r²SCAN predicts that Y2PtAuAl4 in Amm2 has a Drude plasma frequency of 3.48 eV, a Fermi-surface rms average of v$_{F}$ of 6.15 ×10⁵ m/s, a resistivity–mean free path product (ρλ) of 27.1 ×10⁻¹⁶ Ω m², a smallest intraband plasma frequency of 2.41 eV, a largest intraband plasma frequency of 4.21 eV and a ρ$_{0λ}$ along the best axis of 18.8 ×10⁻¹⁶ Ω m².
r²SCAN+rVV10 shifted to the HSE06 gap gives NbMoS$_{4}$ in Cmm2, no. 35 a static refractive index n(0) of 5.11, a high-frequency dielectric constant of 26.1, a refractive index n (λ = 589 nm) of 3.04, a long-wavelength Δn of 1.679, a refractive-index anisotropy at 589 nm of 0.976 and an absorption threshold for vertical transitions at α = 1 μm⁻¹ of 0.75 eV.
r²SCAN+U gives Co$_{2}$O(AsO$_{4}$) in Pnnm, no. 58 an electron effective mass for density of states calculations of 3.4 m₀, an effective density of states in the conduction band at room temperature of 1.6e+20 cm^-3, a spacing of the two lowest conduction bands in the spin channel of the CBM of 0.31 eV, a valence-band hole effective mass of 1.2 m₀, a hole DOS mass m$_{dh}$ of 3.1 m₀ and a valence band effective density of states N$_{v}$ at room temperature of 1.4e+20 cm^-3.
r²SCAN+rVV10 gives La3SbAs in Pnma a largest sphere-integrated spin magnetisation of 0.15 μ_B.
r²SCAN gives FeNi$_{14}$Ge in Amm2, no. 38 an average volume per atom of 11 A^3/atom.
r²SCAN gives TaRhPd in Cmcm a resistivity–mean free path product along the worst axis of 103 ×10⁻¹⁶ Ω m².
r²SCAN gives filled skutterudite Co$_{4}$SnSb$_{12}$ a Sb 5s orbital occupancy per atom of 1.7, an antimony 5s band centre (filled states only, Fermi level at zero) of -9.54 eV, a Sb 5p orbital occupancy per atom of 3.3 and an antimony 5p band centre (filled states only, Fermi level at zero) of -3.47 eV.
r²SCAN gives PbYF5 in C2/c an energy separation ΔE to the next valence band of 0.02 eV.
r²SCAN+rVV10 predicts that Na2Sr3NpS6 in C2/m has a calculated VBM–CBM gap of 1.6 eV.
r²SCAN+rVV10 predicts that Ba$_{5}$AcS$_{6}$ in C2/m, no. 12 has an enthalpy of formation of -2.4 eV/atom.
r²SCAN gives BaCuPaS$_{4}$ in P2$_{1}$/m, no. 11 an electron effective mass m* of 15.00 m₀.
r²SCAN gives FeNiRh$_{4}$ in Pmmm, no. 47 a Fe 3d partial density of states at the Fermi level per eV per Fe atom of 0.66, a Ni 3d partial density of states at the Fermi level per eV per Ni atom of 0.99 and a Rh 4d partial density of states at the Fermi level per eV per Rh atom of 1.23.
r²SCAN predicts that Ra2MgF6 in I4/mmm has a F 2p orbital occupancy per atom of 5.8 and an occupied F 2p band center relative to the valence band maximum of -1.28 eV.
r²SCAN gives Rh$_{3}$Zn$_{8}$ in C2/m, no. 12 a volume-specific absorption cross-section σ$_{abs}$/V of a small sphere in H₂O (400–700 nm) of 19 μm²/μm³ and a volume-specific absorption cross-section σ$_{abs}$/V of a small sphere in H₂O (700–1350 nm) of 6.0 μm²/μm³.
r²SCAN predicts that Mn2YB6 in Immm, #71 has a log-log slope of magnetic moment versus volume of 2.11 and a bulk modulus of 205 GPa.
r²SCAN gives Y$_{3}$PtAgAuIn$_{3}$ in P$\bar{6}$, no. 174 an Y 4d partial density of states at the Fermi level per eV per Y atom of 0.48, a Pt 5d partial density of states at the Fermi level per eV per Pt atom of 0.13, an Ag 4d partial density of states at the Fermi level per eV per Ag atom of 0.036, an Au 5d partial density of states at the Fermi level per eV per Au atom of 0.056, an In 5s partial density of states at the Fermi level per eV per In atom of 0.029 and an In 5p partial density of states at the Fermi level per eV per In atom of 0.28.